Computed values

| formula | space group | case | functional | density of states within about 0.2 eV of the Fermi level [states/eV per atom] |
|---|---|---|---|---|
| CsMoTeO6 | P312 | (11-20) surface, 8.0 Å film | PBEsol | 0.209 |